When the reaction SiH2I2* → SiH2I* + I* on Si-terminated NiSi2(111) precovered with 7.8 Cl per nm² (1.15 nm² cell) is calculated with harmonic transition-state theory on optB88-vdW//rev-vdW-DF2 (remark: the same calculation in rev-vdW-DF2 missed its lab check on clean surfaces' barriers; the barrier may be too high, as the path starts above the reactants' lowest state; the surface itself rearranges; the layer rearranges into a higher form than its reference, and a lower one may exist), the log₁₀ of the forward rate constant kf (s⁻¹) at 200 °C is -18.3, the log₁₀ of the forward rate constant kf (s⁻¹) at 300 °C is -13.1, the log₁₀ of the forward rate constant kf (s⁻¹) at 400 °C is -9.4 and the common logarithm of the reaction probability per surface collision from the gas phase at 300 °C, layer blocking not included is -26.3.
We ran harmonic transition-state theory on optB88-vdW//rev-vdW-DF2 on the dissociation of adsorbed SiH4 to adsorbed SiH3 and H on Mo(110) with 1.7 preadsorbed acetylacetonate ligands per nm² (1.75 nm² cell, acac: acetylacetonate) (remark: the same calculation in rev-vdW-DF2 missed its lab check on clean surfaces' barriers; the layer rearranges into a higher form than its reference, and a lower one may exist; an adsorbed state may be short-lived; it may split as it lands; the search may have missed a lower arrangement of the layer; no saddle, as the path falls straight to the products) and found that its log₁₀ of the forward rate constant kf (s⁻¹) at 200 °C is 13.0, its log₁₀ of the forward rate constant kf (s⁻¹) at 300 °C is 13.1 and its log₁₀ of the forward rate constant kf (s⁻¹) at 400 °C is 13.1.
We ran harmonic transition-state theory on rev-vdW-DF2 on the reaction Rh(acac)(cod)* → Rh(acac)* + cod* on Rh(111) precovered with 4.5 C2H5 per nm² (1.57 nm² cell, acac: acetylacetonate, cod: 1,5-cyclooctadiene) (remark: this method missed its lab check on clean surfaces' barriers; may be too fast, as any rise to the separated fragments isn't counted) and found that its log₁₀ of the forward rate constant kf (s⁻¹) at 200 °C is -13.1, its log₁₀ of the forward rate constant kf (s⁻¹) at 300 °C is -8.5, its log₁₀ of the forward rate constant kf (s⁻¹) at 400 °C is -5.2 and its common logarithm of the reaction probability per surface collision from the gas phase at 300 °C, layer blocking not included is -20.3.
We ran harmonic transition-state theory on RPBE//rev-vdW-DF2 on COH* → OH* + C* over the Si-terminated ZrSi2(021) surface, axes c < a < b and found that its log₁₀ of the forward rate constant kf (s⁻¹) at 200 °C is 8.3, its log₁₀ of the forward rate constant kf (s⁻¹) at 300 °C is 9.0, its log₁₀ of the forward rate constant kf (s⁻¹) at 400 °C is 9.5 and its log10 of the site-normalized backward rate constant in s⁻¹ at unit coverages, 300 °C is -6.6.
We ran harmonic transition-state theory on optB88-vdW//rev-vdW-DF2 on the reaction Ru(cymene)(chd)* + O* → Ru(cyclo[CH2CHCHCHCHCH])(cymene)* + OH* on Ru(10-15) precovered with 5.9 O per nm² (1.69 nm² cell, chd: 1,3-cyclohexadiene, cymene: p-cymene) (remark: the same calculation in rev-vdW-DF2 missed its lab check on clean surfaces' barriers; the layer rearranges into a higher form than its reference, and a lower one may exist; an adsorbate's ring lies on the surface, and has nearly left its metal; an adsorbed state may be short-lived; it may split as it lands; the barrier may be far too high, as the path may not begin at the reactant's lowest pose; the search may have missed a lower arrangement of the layer; may be too fast, as any rise to the separated fragments isn't counted) and found that its log10 of the forward reaction rate per site in s⁻¹ at unit coverages and 200 °C is -2.7, its log10 of the forward reaction rate per site in s⁻¹ at unit coverages and 300 °C is 0.1 and its log10 of the forward reaction rate per site in s⁻¹ at unit coverages and 400 °C is 2.0.
We ran harmonic transition-state theory on RPBE//rev-vdW-DF2 on CH2CH* dissociating to CH2C* + H* on Al/Cu-terminated θ-CuAl2(101) (remark: the surface itself rearranges) and found that its log₁₀ of the forward rate constant kf (s⁻¹) at 200 °C is -2.5, its log₁₀ of the forward rate constant kf (s⁻¹) at 300 °C is 0.2, its log₁₀ of the forward rate constant kf (s⁻¹) at 400 °C is 2.2 and its log10 of the site-normalized backward rate constant in s⁻¹ at unit coverages, 300 °C is 4.4.
When the reaction Sc(acac)3* → Sc(CH3C(O)CHC(CH2)O)(acac)2* + H* on Al/Sc-terminated Al3Sc(111) precovered with 6.9 H per nm² (2.03 nm² cell, acac: acetylacetonate) is calculated with harmonic transition-state theory on RPBE//rev-vdW-DF2 (remark: the search may have missed a lower arrangement of the layer; may be too fast, as any rise to the separated fragments isn't counted; the reactant is unbound in this method, so this means little), the log₁₀ of the forward rate constant kf (s⁻¹) at 200 °C is -2.9, the log₁₀ of the forward rate constant kf (s⁻¹) at 300 °C is -0.4 and the log₁₀ of the forward rate constant kf (s⁻¹) at 400 °C is 1.4.
When the reaction Ta(CH3)3Cl2* → Ta(CH3)3Cl* + Cl* on Al-terminated Al3Ta(110) precovered with 7.2 CH3 per nm² (1.4 nm² cell) is calculated with harmonic transition-state theory on RPBE//rev-vdW-DF2 (remark: the layer has a lower arrangement that the search missed; only an estimate, as no saddle converged; may be too fast, as any rise to the separated fragments isn't counted; the reactant is unbound in this method, so this means little), the log₁₀ of the forward rate constant kf (s⁻¹) at 200 °C is -17.8, the log₁₀ of the forward rate constant kf (s⁻¹) at 300 °C is -12.6 and the log₁₀ of the forward rate constant kf (s⁻¹) at 400 °C is -8.9.